DFT results

the bcc Mo(110) / Zr-terminated P6/mmm Zr4Al3(10-10) junction, listed from the bottom up, matched at 12:3 surface cells, strained by up to 2.9%, close-packed rows parallel
functional: r²SCAN
remark: an idealized interface
interface interlayer spacing, Mo below, Zr4Al3 above: 0.51 Å
interfacial Mo-Al bond length (shortest), lower Mo and upper Zr4Al3: 2.63 Å
interfacial Mo-Zr bond length (shortest), lower Mo and upper Zr4Al3: 2.66 Å

gaseous AlMe2(NH2)
functional: PBE0-D3(BJ)
dipole moment: 0.49 D
E(HOMO): -7.24 eV
theoretical ε_LUMO − ε_HOMO: 6.79 eV
ZPVE: 253.9 kJ/mol
absolute entropy at 298 K (standard state): 344 J/(mol K)
harmonic IR peak position of the most intense band: 757 1/cm

Mo-for-Ti substitution in amorphous Ti42C17N41, mean over sites
functional: r²SCAN
remark: a learned potential made the glass
QB(Mo): 1.58 e
Bader volume of Mo: 11.9 Å^3
atomic magnetic moment of Mo: 0.0 Bohr magnetons
distance from Mo to its nearest neighbor: 2.00 Å

a-InGaZnO4 (low density, 5.53 g/cc), Ga atom (bonded to 4 O at 1.81 to 1.89 Å), defect-free, quenched sample 5
functional: r²SCAN
remark: such values missed their lab check; a learned potential made the glass
C_Q (e²qQ/h) of ⁷¹Ga: -15.3 MHz
asymmetry parameter of the nuclear quadrupole interaction: 0.72

clean m-HfO2(001), etch step NF3(g) → F (on 2 Hf) + NF2 (on 1 Hf) (NF3 breaking its N-F bond), 1.06 nm² cell
functional: rev-vdW-DF2//r²SCAN+rVV10
remark: not checked against measurements; the surface is metastable, as it has a lower form
activation energy Ea, referenced to the adsorbed state: 0.04 eV
energy of the transition state relative to the isolated reactants: -0.29 eV
effective activation energy Ea,eff (largest uphill climb from any state to a later one): 0.04 eV

otherwise H-covered 4H-SiC(0001) with bilayer steps, reaction SiH2Cl2(g) → SiH2Cl* + Cl* (dissociative adsorption; SiH2Cl goes to the C atom and Cl to the Si atom) at an atom of a step's edge and a top atom bonded to it (bare C and bare Si), 2.62 nm² cell
functional: r²SCAN+rVV10
remark: not checked against measurements
E_ads of the unreacted molecule (negative = bound): -0.47 eV
reaction energy with the separated reactants as the zero of energy, to the product: -2.78 eV

F-substituted m-ZrO2(-111), initially bare, with 0.8 O per nm² removed and 2 F added for each, reaction O(surface) + F2(g) → 2 F(surface) + 1/2 O2(g), 1.33 nm² cell
functional: rev-vdW-DF2//r²SCAN+rVV10
remark: not checked against measurements
average ΔE of reaction over the coverage range from zero to the present coverage: -5.36 eV

the gas-phase dissociative ionization e⁻ + RuF2(CO)2 → RuF2(CO) + CO⁺ + 2 e⁻
functional: PBE0-D3(BJ)//ωB97X-D3(BJ)
remark: not checked against measurements; a ground state's spin is unsure
Eth (thermochemical, 0 K): 15.37 eV

clean (001) face of TiSi2 in the C54 structure, C atom (bonded to H, O and 2 C) of intact adsorbed iPrOH, coverage 0.64 per nm²
functional: PBEsol ΔSCF on r²SCAN+rVV10 geometries
remark: not checked against measurements; the thin slab distorts; the surface is metastable, as it has a lower form
core-level C 1s binding-energy shift (relative to C bonded to H, O and 2 C in gaseous iPrOH, after adding the adsorbate-free surface's work function): -1.02 eV

Al substituting for Hf at the 180° domain wall on (100) in ferroelectric orthorhombic (Pca2_1) HfO2, with the tetragonal pattern kept and the polar layers in register, charge -1, defect at (0, 0, 0) of the non-polar parent's cell, one defect per 51 Å² of wall, wall moving with oxygen staying in its cation tetrahedron
functional: LDA on r²SCAN+rVV10 geometries
remark: not checked against measurements; depends on the cell's width
total barrier to moving the same area of domain wall with no defect present: 0.316 eV

gas-phase dissociative electron attachment e⁻ + Ta(NtBu)(NMe2) → Ta(NtBu) + NMe2⁻
functional: r²SCAN-D4//ωB97X-D3(BJ)
remark: not checked against measurements
Eth (thermochemical, 0 K): 3.35 eV

titanium aluminide (space group #123), random distribution of Al on the Ti sublattice, 11.8 per 100 lattice sites, or 24% of the Ti sites
functional: GGA-PBEsol
N(EF): 0.64 states/(eV atom)